Simulation summary

With ωB97M-V/SMD//B3LYP-D4, we obtain for the reaction of the HF2⁻ anion with In(OH)2(H2O)–NHIn(OH)2(H2O) (model compound for InN) that cleaves the In–N linkage in water (1 M etchant, 3 more waters treated explicitly, bond from the metal to the incoming group forms first) (remark: this method missed its lab check; the metal has fewer neighbors than in many solids, so may react far more easily than its film; the metal may hold too few waters; ωB97M-V's barriers on metals are below measured ones; forms with a further bridge, which can be much lower, were left out) a gas-phase electronic contribution to the activation free energy at 25 °C of 85.0 kJ/mol, an implicit solvation term in ΔG‡ (25 °C) of -13.0 kJ/mol, a contribution of the zero-point energy change to the free energy of activation at 25 °C of -10.4 kJ/mol, a thermal enthalpy term in the activation free energy at 25 °C of 0.9 kJ/mol and a -TΔS term in the Gibbs free energy barrier at 25 °C of -1.9 kJ/mol. With r2SCAN meta-GGA, we obtain for a Zn atom (neighbours O at 1.90 and 1.93 Å; nearest metal Zn at 2.59 Å; 2.83 Å from the defect) at an O vacancy holding one H (charge 0; as H on metal; the missing O was bonded to 1 Ga and 3 Zn; nearest metals Ga at 2.0 Å, Zn at 2.0 Å, Zn at 2.5 Å, Zn at 2.5 Å and Zn at 2.8 Å) in amorphous Ga-Zn oxide (Ga:Zn = 1:2) (remark: not checked against measurements; a learned potential made the glass; the isotropic part lacks core polarization; this form is never the stable one in HSE06) a ⁶⁷Zn Fermi contact coupling constant of 361 MHz, a smallest-magnitude principal value of the ⁶⁷Zn hyperfine tensor of 349 MHz, an intermediate-magnitude principal value of the ⁶⁷Zn hyperfine tensor of 354 MHz and a largest-magnitude principal component of the zinc-67 hyperfine interaction of 380 MHz. With rev-vdW-DF2, we obtain for Cu(P(CH3)3)(acac) adsorbed on Al-terminated θ-CuAl2(001) precovered with 21.9 Cu per nm² (1.83 nm² cell, acac: acetylacetonate) (remark: the surface itself rearranges; a bond is so stretched that an adsorbate may be little more than its pieces; the layer rearranges into a lower form than its reference; an adsorbed state may be short-lived; it may split as it lands; the layer is metastable) a Bader charge on the adsorbate (net) of -0.29 e, an adsorbate-induced work function change of -1.00 eV and a harmonic ν_max of the adsorbate of 3053 cm⁻¹. Calculations on the etch step (*Ge)SiH2(OH) + H2O(g) → *GeH + SiH2(OH)2(g) (H2O breaking the last Si-Ge back bond) on Ge(111) surface with each topmost Ge atom bonded to one H atom (lateral cell size: 1.25 nm²) with HSE06-D3(BJ)//r2SCAN+rVV10 (remark: its k-points omit Γ, so the gap may be too wide) yield a computed electronic gap of the starting thin slab model, counting surface states of 1.82 eV, a slab HOMO energy vs. vacuum before the reaction step of -5.03 eV, a slab LUMO energy vs. vacuum before the reaction step of -3.21 eV, a computed transition-state bandgap of the thin slab with surface states of 1.79 eV, a computed band gap Eg of the thin slab after reaction (surface states included, any gas-phase product removed) of 1.82 eV and a top of the slab's occupied states relative to vacuum at the end of the step, with any evolved gas removed of -4.87 eV. Calculations on Fe on Si's site in Si2N2O [Cmc21] (net spin 4 μB at charge 0 and 5 μB at charge -1) with HISS + one-dimensional multiphonon theory with HSE06 coupling (remark: from an extrapolated curve; near or past the s-wave limit, so it only shows fast capture; such values missed their lab check badly, and real capture can be far faster) yield a direct multiphonon hole capture cross-section at room temperature, charge state -1 of 5.2e-14 cm². With PBEsol ΔSCF on r2SCAN+rVV10 geometries, we obtain for a C atom (bonded to 3 H and C; one of 6 alike) of intact adsorbed SiH2(NHtBu)2 on clean monoclinic ZrO2(-111) slab (surface coverage 0.75 nm⁻²) (remark: its lab check passed, but had no case like this) a C 1s BE (vs. E_vac of the adsorbate-free surface, one-point calibration to experiment) of 289.82 eV. Calculations on Cu_Ga with added H near the a-HfO2/a-InGaZnO4 interface (d_int = 3.1 Å (in a-InGaZnO4, from interface #1)) with HSE06 hybrid DFT (remark: one site in one model; shallow levels aren't counted) yield a thermodynamically stable charge state with EF at the valence band maximum of amorphous InGaZnO4 of 1 e and a stable defect charge for the Fermi level at the bottom of the conduction band of amorphous InGaZnO4 of 0.00 e. With harmonic transition-state theory on RPBE//rev-vdW-DF2, we obtain for the reaction Ir(C2H4)2(Cp)* → Ir(C2H4)2* + (Cp)* on Ir(111) precovered with 5.6 CO per nm² (1.61 nm² cell) (remark: any barrier to entering the layer is left out; DFT didn't follow the whole path; may be too fast, as any rise to the separated fragments isn't counted) a log10 of the reactive uptake coefficient at 300 °C, excluding site blocking by the layer of -25.9. With ωB97X-D3(BJ), we obtain for the reactant complex of the gas-phase ligand exchange Mo(CH2CHCH2)Cp(CO)2 + AlI3 → MoCpI(CO)2 + Al(CH2CHCH2)I2 (2S+1 = 1) a Mo-C bond length (bond that breaks during the reaction) of 2.21 angstrom, a Mayer bond order of the Mo–C bond broken in the reaction of 1.96, an Al-I bond length (bond that breaks during the reaction) of 2.49 angstrom, a Mayer bond order of the Al–I bond broken in the reaction of 1.09, a r_Mo–I (bond formed during the reaction) of 4.69 angstrom and a MBO of the Mo–I bond that forms in the reaction of 0.00. With PBEsol with a finer k-mesh on r2SCAN+rVV10 geometries, we obtain for a shorted parallel-plate capacitor made of (0001)-oriented WZ Ga0.67Sc0.33N and (001)-oriented, aluminum-terminated NiAl electrodes (8 cation layers, cation-ordered alloy with the minority species in zigzag chains, CsCl-structured NiAl strained into lattice match with the film, sharp-interface monodomain model) (remark: the same calculation in r2SCAN+rVV10 missed its lab check; includes any change in the interface's bonding) a Φn(P away from electrode) − Φn(P toward electrode) of -0.90 eV. Calculations on the reaction Al(C2H5)I2* → Al(C2H5)I* + I* on Al-terminated D023-ZrAl3(110) with r2SCAN+rVV10//rev-vdW-DF2 (remark: the same calculation in rev-vdW-DF2 missed its lab check) yield a barrier height from the adsorbed reactant to the transition state of 0.10 eV and a transition-state energy relative to the gas-phase reactant of -2.18 eV. With HSE06 ΔSCF on r2SCAN geometries, we obtain for an O atom (neighbours Zn at 1.90 Å (which has 3 O), Zn at 2.01 Å (4 O), Zn at 2.02 Å (4 O), Zn at 2.04 Å (4 O); 2.41 Å from the defect) at an O vacancy (charge +2; the missing O was bonded to 4 Zn; nearest metals Zn at 1.9 Å, Zn at 2.1 Å, Zn at 2.4 Å, Zn at 2.9 Å and Zn at 2.9 Å) in In-Zn-O in the amorphous phase (In:Zn at. ratio 1:3) (remark: not checked against measurements; a learned potential made the glass; without the cell's charged background, about 0.2 eV higher per unit of positive charge) an O 1s binding energy relative to the average for oxygen in the defect-free film of 0.36 eV.